Relaxed structures from a DFT study of the reaction O-H* + Ta(NMe2)5 → O-Ta(NMe2)4* + HNMe2 (first ligand exchange) on hydroxylated hexagonal La2O3(0001), with 10.0 OH per nm²

They can include metastable forms and reference structures, such as a clean host or a free molecule. Learned potentials proposed many of the starting structures, and made any amorphous part.

A slab (C10H42La36N5O60Ta), relaxed in r2SCAN+rVV10 with the first 45 atoms held:
154
Lattice="11.7859 0 0 -5.893 10.2069 0 0 0 32.5" pbc="T T F"
O 1.963 1.134 6
O 5.891 1.134 6
O 9.82 1.134 6
O -0.001 4.536 6
O 3.927 4.536 6
O 7.856 4.536 6
O -1.966 7.938 6
O 1.963 7.938 6
O 5.891 7.938 6
La -0.001 2.267 6.603
La 3.928 2.267 6.603
La 7.856 2.267 6.603
La -1.965 5.67 6.603
La 1.963 5.67 6.603
La 5.892 5.67 6.603
La -3.93 9.072 6.603
La -0.001 9.072 6.603
La 3.928 9.072 6.603
O 3.926 0 8.106
O 7.855 0 8.106
O 11.784 0 8.106
O 1.962 3.402 8.106
O 5.891 3.402 8.106
O 9.82 3.402 8.106
O -0.002 6.805 8.106
O 3.926 6.805 8.106
O 7.855 6.805 8.106
La 1.96 1.131 9.585
La 5.888 1.131 9.585
La 9.817 1.131 9.585
La -0.005 4.533 9.585
La 3.924 4.533 9.585
La 7.853 4.533 9.585
La -1.969 7.936 9.585
La 1.96 7.936 9.585
La 5.888 7.936 9.585
O -0.004 2.265 10.241
O 3.924 2.265 10.241
O 7.853 2.265 10.241
O -1.968 5.668 10.241
O 1.96 5.668 10.241
O 5.889 5.668 10.241
O -3.933 9.07 10.241
O -0.004 9.07 10.241
O 3.924 9.07 10.241
O 1.878 1.15 12.043
O 5.87 1.062 12.009
O 9.896 1.192 12.039
O 5.891 7.934 11.96
O 3.958 4.571 12.119
O 7.78 4.566 12.089
O -1.89 7.865 12.106
O 1.943 7.918 12.133
O 0.003 4.545 12.24
La 3.886 2.217 12.678
La 7.849 2.21 12.699
La -2.056 5.625 12.743
La 5.881 5.779 12.723
La -3.933 9.043 12.709
La 0 9.092 12.671
La 3.989 9.124 12.74
La -0.007 2.255 12.808
La 2.032 5.656 12.761
O 5.791 2.784 14.232
O -5.658 9.868 14.225
O 2.415 3.143 14.337
O 9.185 3.243 14.35
O -3.978 7.071 14.282
O 4.05 7.322 14.288
O 3.663 0.095 14.352
O 8.162 0.275 14.393
H 5.872 3.667 14.676
O 0.069 8.703 15.006
O -1.544 5.813 15.113
O 1.756 5.79 15.148
O 5.829 5.212 15.212
O -0.124 2.343 15.5
La 1.842 1.102 15.581
La 5.907 7.785 15.728
La 5.812 0.805 15.811
La 8.073 4.77 15.76
La 3.695 4.534 15.856
La -1.938 7.97 15.918
La 2.138 8.018 15.888
La 9.522 1.452 15.955
La 0.043 4.606 16.21
O 7.267 2.605 16.711
O 4.449 9.497 16.722
O 3.841 2.183 16.786
O -4.054 9.298 16.849
O 3.921 6.708 17.133
O -3.782 6.654 17.324
O 0.173 6.871 17.279
O 1.749 10.042 17.305
O -2.023 3.771 17.376
O -1.099 9.62 17.527
H 4.083 9.299 17.592
H 7.37 2.47 17.66
H -4.023 8.775 17.657
H 3.815 2.221 17.762
O 2.214 4.381 17.936
H 1.105 2.377 18
H -1.827 10.049 17.984
H 5.141 3.765 18.097
H 1.975 5.312 18.087
H 5.795 5.427 18.063
H 3.949 6.429 18.06
H 0.031 7.325 18.116
H 1.156 9.905 18.054
H -2.215 3.883 18.311
H 8.014 6.447 18.263
H -0.554 2.475 18.601
C 5.491 4.594 18.716
C 0.469 2.174 18.864
H 2.533 0.771 18.979
H 0.449 1.085 19.027
H 6.419 4.232 19.193
H 1.665 7.864 19.428
H 5.756 1.648 19.573
N 4.503 4.98 19.695
H 3.294 7.253 19.753
H 3.872 0.138 19.932
C 3.115 0.928 19.892
N 3.738 2.252 19.94
N 0.962 2.896 20.013
Ta 2.658 4.063 20.104
H -0.248 6.608 20.052
C 2.273 7.266 20.129
H 5.61 6.704 20.249
N 1.745 5.93 20.282
C 5.123 2.091 20.362
H 2.426 0.753 20.729
H 5.553 3.041 20.667
C 5.14 5.813 20.7
C 0.376 6.032 20.755
H -0.075 5.048 20.868
H -0.883 2.626 20.997
H 2.271 7.825 21.082
H 5.192 1.412 21.225
C 0.195 2.481 21.174
H 5.941 5.266 21.229
H 0.329 1.411 21.399
H 4.427 6.157 21.447
H 0.313 6.556 21.723
H 0.473 3.055 22.056
N 2.769 4.013 22.118
H 3.188 1.95 22.256
H 2.366 6.036 22.532
C 3.087 2.823 22.892
C 2.517 5.095 23.052
H 4.023 2.957 23.453
H 2.3 2.621 23.633
H 1.628 4.891 23.67
H 3.362 5.207 23.745

A slab (C10H42La36N5O60Ta), relaxed in r2SCAN+rVV10 with the first 45 atoms held:
154
Lattice="11.7859 0 0 -5.893 10.2069 0 0 0 32.5" pbc="T T F"
O 1.963 1.134 6
O 5.891 1.134 6
O 9.82 1.134 6
O -0.001 4.536 6
O 3.927 4.536 6
O 7.856 4.536 6
O -1.966 7.938 6
O 1.963 7.938 6
O 5.891 7.938 6
La -0.001 2.267 6.603
La 3.928 2.267 6.603
La 7.856 2.267 6.603
La -1.965 5.67 6.603
La 1.963 5.67 6.603
La 5.892 5.67 6.603
La -3.93 9.072 6.603
La -0.001 9.072 6.603
La 3.928 9.072 6.603
O 3.926 0 8.106
O 7.855 0 8.106
O 11.784 0 8.106
O 1.962 3.402 8.106
O 5.891 3.402 8.106
O 9.82 3.402 8.106
O -0.002 6.805 8.106
O 3.926 6.805 8.106
O 7.855 6.805 8.106
La 1.96 1.131 9.585
La 5.888 1.131 9.585
La 9.817 1.131 9.585
La -0.005 4.533 9.585
La 3.924 4.533 9.585
La 7.853 4.533 9.585
La -1.969 7.936 9.585
La 1.96 7.936 9.585
La 5.888 7.936 9.585
O -0.004 2.265 10.241
O 3.924 2.265 10.241
O 7.853 2.265 10.241
O -1.968 5.668 10.241
O 1.96 5.668 10.241
O 5.889 5.668 10.241
O -3.933 9.07 10.241
O -0.004 9.07 10.241
O 3.924 9.07 10.241
O 5.868 1.061 12.004
O 1.881 1.153 12.033
O 9.896 1.191 12.026
O 5.893 7.94 11.962
O 3.955 4.572 12.113
O 7.783 4.568 12.106
O -1.891 7.868 12.111
O 1.938 7.911 12.132
O 0.004 4.541 12.227
La 3.884 2.22 12.678
La 7.851 2.203 12.696
La -2.043 5.624 12.737
La 5.874 5.781 12.714
La -3.938 9.055 12.707
La 0.005 9.094 12.674
La 3.982 9.128 12.737
La -0.009 2.248 12.804
La 2.028 5.648 12.769
O 5.797 2.766 14.225
O -5.679 9.934 14.196
O 2.396 3.152 14.319
O 9.247 3.219 14.319
O -3.976 7.085 14.285
O 4.041 7.321 14.278
O 3.663 0.094 14.363
O 8.156 0.259 14.373
H 5.853 3.652 14.666
O 0.065 8.702 15.016
O -1.541 5.812 15.123
O 5.813 5.202 15.182
O 1.749 5.793 15.17
La 1.838 1.119 15.602
O -0.095 2.356 15.655
La 8.069 4.754 15.71
La 5.903 7.775 15.718
La 5.789 0.8 15.818
La 3.681 4.557 15.869
La -1.965 7.974 15.894
La 2.143 8.031 15.886
La 9.528 1.449 15.95
La 0.032 4.628 16.271
O 7.242 2.6 16.662
O 4.439 9.486 16.708
O 3.812 2.223 16.785
O -4.077 9.276 16.82
O 3.995 6.709 17.1
O -2.091 3.731 17.319
O -3.765 6.626 17.285
O 0.245 6.882 17.338
O 1.746 10.071 17.292
O -1.094 9.569 17.546
H 7.372 2.473 17.608
H 4.1 9.283 17.588
H 3.696 2.331 17.748
H -4.04 8.803 17.657
H 5.967 5.283 17.932
H 4.053 6.423 18.025
H 1.167 9.919 18.049
H 5.109 3.725 18.082
O 2.235 4.569 18.058
H 1.954 5.501 18.068
H 0.039 7.437 18.098
H -1.742 9.975 18.128
H 8.039 6.414 18.223
H 9.489 3.79 18.255
C 5.601 4.523 18.64
H 2.781 0.712 18.788
H -0.303 3.121 18.918
H -0.078 4.895 19.048
H 6.502 4.06 19.084
H 5.187 1.481 19.18
H 2.273 8.206 19.248
H 1.484 1.784 19.309
C 2.459 1.39 19.596
C -0.194 3.968 19.618
H 3.839 7.454 19.601
N 4.743 5.072 19.657
N 3.403 2.467 19.829
H 6.085 6.676 20.019
C 2.848 7.644 20.004
C 4.721 1.91 20.084
H -1.152 4.05 20.158
Ta 2.815 4.453 20.217
H 0.281 7.38 20.286
N 2.172 6.42 20.384
H 2.323 0.757 20.488
H 5.389 2.671 20.486
N 0.898 3.786 20.534
C 5.545 5.876 20.558
H 4.673 1.088 20.816
H 2.96 8.322 20.867
C 0.906 6.805 20.99
H 6.308 5.264 21.067
H 0.068 1.979 21.268
H 0.353 5.93 21.322
H 4.935 6.35 21.324
C 0.477 2.937 21.629
H 1.067 7.462 21.859
H -0.32 3.417 22.218
N 3.268 4.344 22.186
H 3.605 2.266 22.278
H 1.306 2.718 22.296
H 2.957 6.374 22.641
C 3.705 3.155 22.896
C 3.201 5.439 23.138
H 4.754 3.24 23.217
H 4.161 5.561 23.662
H 3.108 3.005 23.808
H 2.442 5.246 23.911

A slab (C10H42La36N5O60Ta), relaxed in r2SCAN+rVV10 with the first 45 atoms held:
154
Lattice="11.7859 0 0 -5.893 10.2069 0 0 0 32.5" pbc="T T F"
O 1.963 1.134 6
O 5.891 1.134 6
O 9.82 1.134 6
O -0.001 4.536 6
O 3.927 4.536 6
O 7.856 4.536 6
O -1.966 7.938 6
O 1.963 7.938 6
O 5.891 7.938 6
La -0.001 2.267 6.603
La 3.928 2.267 6.603
La 7.856 2.267 6.603
La -1.965 5.67 6.603
La 1.963 5.67 6.603
La 5.892 5.67 6.603
La -3.93 9.072 6.603
La -0.001 9.072 6.603
La 3.928 9.072 6.603
O 3.926 0 8.106
O 7.855 0 8.106
O 11.784 0 8.106
O 1.962 3.402 8.106
O 5.891 3.402 8.106
O 9.82 3.402 8.106
O -0.002 6.805 8.106
O 3.926 6.805 8.106
O 7.855 6.805 8.106
La 1.96 1.131 9.585
La 5.888 1.131 9.585
La 9.817 1.131 9.585
La -0.005 4.533 9.585
La 3.924 4.533 9.585
La 7.853 4.533 9.585
La -1.969 7.936 9.585
La 1.96 7.936 9.585
La 5.888 7.936 9.585
O -0.004 2.265 10.241
O 3.924 2.265 10.241
O 7.853 2.265 10.241
O -1.968 5.668 10.241
O 1.96 5.668 10.241
O 5.889 5.668 10.241
O -3.933 9.07 10.241
O -0.004 9.07 10.241
O 3.924 9.07 10.241
O 5.874 1.041 12.006
O 1.894 1.16 12.046
O 9.894 1.181 12.032
O 5.882 7.947 11.965
O 3.968 4.563 12.102
O 7.776 4.573 12.085
O -1.899 7.878 12.116
O 1.939 7.903 12.137
O -0.003 4.563 12.259
La 3.902 2.214 12.68
La 7.857 2.213 12.686
La -2.066 5.634 12.744
La 5.883 5.789 12.719
La -3.947 9.069 12.746
La 0.003 9.077 12.671
La 3.981 9.123 12.742
La -0.01 2.251 12.804
La 2.04 5.635 12.754
O 5.852 2.718 14.226
O 2.463 3.182 14.32
O 9.213 3.273 14.305
O -4.043 7.106 14.275
O -5.695 9.883 14.256
O 3.621 0.088 14.447
O 8.161 0.246 14.371
O 4.024 7.357 14.353
H 5.839 3.617 14.653
O 0.031 8.71 15.039
O 1.73 5.804 15.141
O -1.666 5.903 15.143
O 5.776 5.154 15.153
O -0.135 2.364 15.355
La 1.866 1.253 15.675
La 8.024 4.746 15.729
La 5.911 7.827 15.73
La 5.877 0.794 15.809
La 9.582 1.418 15.895
La 3.653 4.551 15.89
La 2.116 7.998 15.899
La -1.953 7.991 15.976
La -0.014 4.611 16.159
O 4.055 2.175 16.678
O 7.367 2.58 16.661
O 4.624 9.581 16.889
O -3.834 9.402 16.96
O 7.654 6.601 17.211
O 3.92 6.662 17.202
O 0.095 6.944 17.245
O 1.759 10.046 17.216
O 1.821 3.64 17.428
O -1.969 3.675 17.374
H 3.98 2.124 17.636
H 7.577 2.473 17.594
H 4.188 9.396 17.728
H -4.136 9.16 17.841
H -2.03 10.028 17.999
H 0.026 7.307 18.135
O -1.08 9.842 18.075
H 1.397 9.952 18.122
H 7.583 6.612 18.169
H 3.913 6.685 18.163
H 9.631 3.711 18.316
H 1.931 3.406 18.353
H 6.038 1.919 18.57
H -2.614 7.744 18.749
H -1.65 6.248 18.788
H 1.595 0.934 18.973
H 4.961 3.229 19.097
H 2.7 8.414 19.104
C 5.715 2.49 19.437
C -2.125 7.026 19.405
H 8.78 0.576 19.458
H 3.046 1.814 19.523
H 1.258 7.529 19.633
C 2.292 1.085 19.821
H 6.57 3.095 19.791
H -4.749 8.938 19.823
C 1.924 8.35 19.888
H -2.917 6.517 19.983
N 1.21 9.608 20.027
N -2.978 10.053 20.237
C 8.097 0.423 20.313
N -1.195 7.711 20.263
Ta -0.884 9.762 20.286
N 5.203 1.612 20.448
H 7.625 1.372 20.555
H 1.69 1.534 20.628
C -4.035 9.156 20.645
H -0.109 5.949 20.7
H 2.449 8.084 20.82
H -3.644 8.207 21.001
H 8.732 0.132 21.164
C -0.638 6.768 21.214
H 3.985 3.132 21.268
H -4.646 9.594 21.451
C 4.742 2.392 21.577
H -1.428 6.3 21.822
H 0.063 7.263 21.883
H 5.566 2.962 22.035
H 4.298 1.749 22.334
N -0.741 9.637 22.299
H 6.95 0.502 22.481
H -2.524 8.572 22.615
C 0.37 10.125 23.086
C -1.753 9.093 23.176
H 0.933 9.297 23.547
H -2.241 9.883 23.769
H 5.911 0.558 23.908
H -1.314 8.382 23.892

A slab (C10H42La36N5O60Ta), relaxed in r2SCAN+rVV10 with the first 45 atoms held:
154
Lattice="11.7859 0 0 -5.893 10.2069 0 0 0 32.5" pbc="T T F"
O 1.963 1.134 6
O 5.892 1.134 6
O 9.82 1.134 6
O -0.001 4.536 6
O 3.927 4.536 6
O 7.856 4.536 6
O -1.966 7.938 6
O 1.963 7.938 6
O 5.892 7.938 6
La -0.001 2.267 6.603
La 3.928 2.267 6.603
La 7.856 2.267 6.603
La -1.965 5.67 6.603
La 1.963 5.67 6.603
La 5.892 5.67 6.603
La -3.93 9.072 6.603
La -0.001 9.072 6.603
La 3.928 9.072 6.603
O 3.926 0 8.106
O 7.855 0 8.106
O 11.784 0 8.106
O 1.962 3.402 8.106
O 5.891 3.402 8.106
O 9.82 3.402 8.106
O -0.002 6.805 8.106
O 3.926 6.805 8.106
O 7.855 6.805 8.106
La 1.96 1.131 9.585
La 5.888 1.131 9.585
La 9.817 1.131 9.585
La -0.005 4.533 9.585
La 3.924 4.533 9.585
La 7.853 4.533 9.585
La -1.969 7.936 9.585
La 1.96 7.936 9.585
La 5.888 7.936 9.585
O -0.004 2.265 10.241
O 3.924 2.265 10.241
O 7.853 2.265 10.241
O -1.968 5.668 10.241
O 1.96 5.668 10.241
O 5.889 5.668 10.241
O -3.933 9.07 10.241
O -0.004 9.07 10.241
O 3.924 9.07 10.241
O 5.882 1.048 12.011
O 1.888 1.153 12.031
O 5.885 7.938 11.966
O 9.892 1.185 12.052
O 3.973 4.572 12.118
O 7.782 4.575 12.08
O -1.909 7.871 12.123
O 1.946 7.909 12.129
O -0.011 4.559 12.241
La 3.902 2.207 12.669
La 7.849 2.223 12.689
La 2.029 5.642 12.742
La 5.888 5.784 12.736
La -3.954 9.07 12.74
La 0.002 9.072 12.659
La 3.987 9.117 12.746
La 0.008 2.255 12.8
La -2.066 5.628 12.763
O 5.825 2.779 14.212
O 2.434 3.161 14.281
O -4.026 7.149 14.318
O 4.054 7.292 14.316
O 6.06 9.883 14.254
O 3.629 0.118 14.392
O 8.144 0.249 14.398
O 9.145 3.266 14.364
H 5.893 3.651 14.677
O 0.045 8.667 14.991
O -1.661 5.843 15.148
O 1.722 5.798 15.123
O 5.864 5.196 15.235
O -0.121 2.373 15.369
La 1.894 1.256 15.664
La 5.901 7.825 15.744
La 5.889 0.77 15.761
La 3.677 4.554 15.8
La 8.065 4.733 15.848
La 9.608 1.428 15.876
La -1.995 8.013 15.908
La 2.111 7.988 15.894
La 0.011 4.637 16.215
O 4.107 2.212 16.658
O 7.381 2.505 16.738
O 4.358 9.453 16.788
O -4.071 9.412 16.916
O 3.887 6.598 17.175
O -3.864 6.699 17.339
O 0.092 6.899 17.297
O -1.916 3.627 17.432
O 1.898 3.652 17.403
O 1.678 9.915 17.397
H 3.947 2.208 17.606
H 3.882 9.354 17.62
O -1.122 9.654 17.57
H 7.489 2.231 17.655
H -4.067 8.848 17.696
H -1.915 10.055 17.938
H 5.599 4.853 17.972
H 0.947 9.77 18.016
H 3.83 6.496 18.129
H -0.04 7.436 18.084
H 2.187 3.541 18.318
H 7.936 6.554 18.289
H 9.613 3.602 18.358
H 5.38 3.296 18.811
H 2.267 1.322 18.876
C 5.719 4.326 18.931
H 6.806 4.288 19.121
H 2.155 5.563 19.273
H 5.58 6.905 19.251
H 0.489 2.75 19.515
H 3.846 1.4 19.707
C 2.768 1.512 19.837
H 2.608 7.212 19.754
N 4.993 5.008 19.982
C 2.092 6.294 20.081
C 5.534 6.336 20.192
H 1.03 6.556 20.196
N 2.433 2.84 20.334
H 2.429 0.725 20.526
C 0.983 2.972 20.47
H 6.565 6.299 20.585
H 0.716 3.988 20.762
H 7.168 2.216 20.855
H 4.925 6.894 20.905
H 0.592 2.275 21.224
H 6.949 3.949 21.187
Ta 3.719 4.065 21.267
N 2.632 5.785 21.331
C 6.697 2.948 21.53
N 5.263 2.77 21.594
H 5.328 0.662 21.665
H 2.938 7.742 22.052
C 4.964 1.511 22.26
H 3.89 1.388 22.404
C 2.493 6.785 22.365
H 7.156 2.802 22.52
H 1.435 6.992 22.587
H 1.313 4.155 23.055
H 5.446 1.451 23.246
N 3.4 3.98 23.262
H 2.986 6.465 23.281
C 2.069 4.047 23.832
H 5.395 3.836 23.894
C 4.393 3.933 24.311
H 1.85 3.132 24.401
H 1.957 4.892 24.528
H 4.369 4.846 24.927
H 4.216 3.088 24.993

A slab (C8H35La36N4O60Ta), relaxed in r2SCAN+rVV10 with the first 45 atoms held:
144
Lattice="11.7859 0 0 -5.893 10.2069 0 0 0 32.5" pbc="T T F"
O 1.963 1.134 6
O 5.891 1.134 6
O 9.82 1.134 6
O -0.001 4.536 6
O 3.927 4.536 6
O 7.856 4.536 6
O -1.966 7.938 6
O 1.963 7.938 6
O 5.891 7.938 6
La -0.001 2.267 6.603
La 3.928 2.267 6.603
La 7.856 2.267 6.603
La -1.965 5.67 6.603
La 1.963 5.67 6.603
La 5.892 5.67 6.603
La -3.93 9.072 6.603
La -0.001 9.072 6.603
La 3.928 9.072 6.603
O 3.926 0 8.106
O 7.855 0 8.106
O 11.784 0 8.106
O 1.962 3.402 8.106
O 5.891 3.402 8.106
O 9.82 3.402 8.106
O -0.002 6.805 8.106
O 3.926 6.805 8.106
O 7.855 6.805 8.106
La 1.96 1.131 9.585
La 5.888 1.131 9.585
La 9.817 1.131 9.585
La -0.005 4.533 9.585
La 3.924 4.533 9.585
La 7.853 4.533 9.585
La -1.969 7.936 9.585
La 1.96 7.936 9.585
La 5.888 7.936 9.585
O -0.004 2.265 10.241
O 3.924 2.265 10.241
O 7.853 2.265 10.241
O -1.968 5.668 10.241
O 1.96 5.668 10.241
O 5.889 5.668 10.241
O -3.933 9.07 10.241
O -0.004 9.07 10.241
O 3.924 9.07 10.241
O 5.875 1.048 12.01
O 1.896 1.161 12.04
O 9.891 1.177 12.038
O 5.879 7.937 11.961
O 3.969 4.569 12.105
O 7.775 4.568 12.082
O -1.898 7.881 12.118
O 1.938 7.91 12.129
O 0.001 4.558 12.27
La 3.901 2.219 12.678
La 7.858 2.217 12.684
La -2.065 5.633 12.739
La 5.889 5.784 12.725
La -3.956 9.068 12.736
La 0.004 9.08 12.671
La 3.987 9.118 12.75
La -0.006 2.241 12.812
La 2.04 5.646 12.756
O 5.853 2.754 14.219
O 6.079 9.882 14.218
O 2.45 3.189 14.322
O 9.224 3.261 14.316
O -4.036 7.1 14.259
O 3.662 0.118 14.41
O 8.129 0.262 14.391
O 4.006 7.354 14.359
H 5.849 3.642 14.665
O 0.052 8.698 15.046
O 1.733 5.828 15.142
O -1.656 5.886 15.11
O 5.795 5.182 15.185
O -0.113 2.32 15.378
La 1.9 1.237 15.678
La 8.041 4.745 15.746
La 5.878 0.801 15.77
La 5.922 7.807 15.751
La 9.582 1.421 15.892
La 3.656 4.566 15.887
La -1.982 7.999 15.923
La 2.119 8.005 15.918
La -0.008 4.596 16.116
O 4.069 2.205 16.691
O 7.332 2.591 16.689
O -4.021 9.276 16.766
O 4.487 9.502 16.818
O 3.901 6.646 17.243
O 7.785 6.554 17.268
O 0.018 6.876 17.272
O 1.775 10.09 17.291
O -1.949 3.638 17.366
O 1.844 3.74 17.457
H 3.968 2.116 17.647
H 7.583 2.453 17.607
H -3.87 9.232 17.725
H 4.033 9.369 17.657
O -1.2 9.703 17.77
H 3.908 6.656 18.204
H 7.675 6.776 18.195
H -0.029 7.032 18.219
H 1.387 10.158 18.173
H -2.145 3.756 18.299
H 1.969 3.587 18.396
H 0.69 0.474 18.616
H 2.162 1.481 18.556
H 5.973 2.221 18.761
H -2.206 6.937 18.811
H 4.871 3.554 19.121
C 1.555 0.836 19.194
H 1.101 8.255 19.278
C 5.348 2.652 19.541
Ta -1.452 9.896 19.56
N -3.546 9.944 19.721
C -2.062 6.853 19.887
H 1.15 1.476 19.993
N 4.356 1.697 19.994
H 6.526 8.742 20.044
H 2.415 9.18 20.01
H -1.37 6.013 20.056
C 1.373 8.851 20.15
H -3.027 6.556 20.335
N 0.487 9.992 20.311
H 6.004 2.996 20.353
N -1.533 8.07 20.451
C -4.4 9.163 20.594
H 3.035 3.18 20.731
H 1.358 8.191 21.032
H 7.837 1.088 21.137
C 3.577 2.281 21.066
H -3.852 8.346 21.054
C 6.882 0.604 21.395
H -4.828 9.78 21.402
H 2.849 1.567 21.452
H 6.168 1.377 21.67
H 4.218 2.6 21.903
C -1.268 7.908 21.864
H -0.612 7.045 22.05
H -0.781 8.797 22.272
H 1.184 10.205 22.296
H -2.19 7.736 22.441

A slab (C8H35La36N4O60Ta), relaxed in r2SCAN+rVV10 with the first 45 atoms held:
144
Lattice="11.7859 0 0 -5.893 10.2069 0 0 0 32.5" pbc="T T F"
O 1.963 1.134 6
O 5.891 1.134 6
O 9.82 1.134 6
O -0.001 4.536 6
O 3.927 4.536 6
O 7.856 4.536 6
O -1.966 7.938 6
O 1.963 7.938 6
O 5.891 7.938 6
La -0.001 2.267 6.603
La 3.928 2.267 6.603
La 7.856 2.267 6.603
La -1.965 5.67 6.603
La 1.963 5.67 6.603
La 5.892 5.67 6.603
La -3.93 9.072 6.603
La -0.001 9.072 6.603
La 3.928 9.072 6.603
O 3.926 0 8.106
O 7.855 0 8.106
O 11.784 0 8.106
O 1.962 3.402 8.106
O 5.891 3.402 8.106
O 9.82 3.402 8.106
O -0.002 6.805 8.106
O 3.926 6.805 8.106
O 7.855 6.805 8.106
La 1.96 1.131 9.585
La 5.888 1.131 9.585
La 9.817 1.131 9.585
La -0.005 4.533 9.585
La 3.924 4.533 9.585
La 7.853 4.533 9.585
La -1.969 7.936 9.585
La 1.96 7.936 9.585
La 5.888 7.936 9.585
O -0.004 2.265 10.241
O 3.924 2.265 10.241
O 7.853 2.265 10.241
O -1.968 5.668 10.241
O 1.96 5.668 10.241
O 5.889 5.668 10.241
O -3.933 9.07 10.241
O -0.004 9.07 10.241
O 3.924 9.07 10.241
O 5.876 1.051 12.011
O 1.896 1.16 12.039
O 9.889 1.179 12.041
O 5.881 7.935 11.961
O 3.972 4.571 12.108
O 7.774 4.564 12.081
O -1.893 7.878 12.115
O 1.94 7.915 12.134
O -0.004 4.554 12.264
La 3.899 2.222 12.678
La 7.856 2.216 12.689
La -2.069 5.632 12.738
La 2.036 5.644 12.749
La 5.89 5.783 12.729
La -3.95 9.062 12.727
La 0.003 9.083 12.675
La 3.992 9.117 12.749
La -0.005 2.241 12.805
O 5.844 2.759 14.228
O -5.684 9.884 14.212
O 2.418 3.199 14.307
O 9.209 3.259 14.333
O -4.028 7.093 14.258
O 3.67 0.123 14.382
O 8.128 0.262 14.402
O 4.026 7.355 14.356
H 5.855 3.644 14.679
O 1.737 5.847 15.122
O -1.643 5.878 15.103
O 0.049 8.709 15.054
O 5.807 5.188 15.207
O -0.121 2.309 15.399
La 1.885 1.204 15.633
La 5.862 0.804 15.782
La 8.052 4.75 15.767
La 5.929 7.796 15.753
La 9.568 1.43 15.914
La 3.652 4.574 15.876
La -1.984 7.984 15.926
La 2.124 8.018 15.909
La 0.011 4.591 16.097
O 4.023 2.202 16.673
O 7.314 2.598 16.718
O -4.027 9.265 16.741
O 4.482 9.499 16.801
O 3.91 6.66 17.229
O 7.869 6.559 17.292
O 0.013 6.872 17.262
O 1.76 10.087 17.304
O -1.934 3.647 17.367
O 1.886 3.897 17.509
H 3.9 2.146 17.629
H 7.546 2.437 17.638
H -3.866 9.31 17.704
H 4.058 9.345 17.652
O -1.24 9.703 17.762
H 3.886 6.635 18.19
H 0.029 6.929 18.22
H 7.777 6.871 18.195
H 1.371 10.152 18.186
H -2.147 3.792 18.293
H 0.617 0.63 18.4
H 1.959 3.769 18.456
H 2.076 1.651 18.551
H 5.872 2.239 18.799
H -1.992 6.735 18.942
C 1.432 0.943 19.074
H 4.751 3.568 19.128
H 0.933 8.289 19.229
H 6.332 8.816 19.548
Ta -1.586 9.919 19.529
C 5.222 2.668 19.56
N -3.705 10.004 19.551
H 0.95 1.499 19.895
N 4.221 1.71 19.986
C -2.022 6.806 20.03
H 2.239 9.074 20.118
C 1.169 8.815 20.156
C -4.637 9.119 20.226
N 0.348 10.004 20.302
H 5.856 3.014 20.391
H -1.261 6.117 20.431
H -3 6.414 20.363
N -1.782 8.152 20.482
H -4.139 8.223 20.585
H 2.883 3.184 20.708
C 3.413 2.278 21.044
H 1.032 8.111 20.993
H -5.121 9.609 21.088
H 7.715 0.977 21.268
C 6.712 0.555 21.441
H 2.67 1.561 21.394
H 6.034 1.373 21.677
H 4.03 2.58 21.905
C -1.773 8.242 21.925
H -1.558 9.267 22.252
H 0.9 10.13 22.342
H -1.005 7.592 22.369
H -2.741 7.955 22.364
